Calculated properties

Wulff shape of monoclinic (P21/c) Hf0.5Zr0.5O2, with water at a chemical potential of -1.5 eV from a free molecule's energy at 0 K, built from the faces (-101), (-111), (001), (010), (011), (100), (101), (110), (111)
functional: r²SCAN+rVV10
remark: not checked against measurements
area share of the (-111) faces: 31 %
area share of the (111) faces: 23 %
area share of the (001) faces: 10 %
area share of the (100) faces: 6 %
area share of the (010) faces: 6 %
area share of the (-101) faces: 3 %

Wulff shape of monoclinic (P21/c) ZrO2, with water at a chemical potential of -1.5 eV from a free molecule's energy at 0 K, built from the faces (-101), (-111), (001), (010), (011), (100), (101), (110), (111)
functional: r²SCAN+rVV10
remark: not checked against measurements
area share of the (-111) faces: 32 %
area share of the (111) faces: 23 %
area share of the (001) faces: 11 %
area share of the (100) faces: 6 %
area share of the (010) faces: 6 %
area share of the (-101) faces: 3 %